ZnH2Se2O8 (P2_1/c), (011) facet, terminated by O (out of H2O), with O, Se, 2 H (out of H2O) and 2 O beneath, from the bulk band edges by HSE06 hybrid DFT -> EA 4.73 eV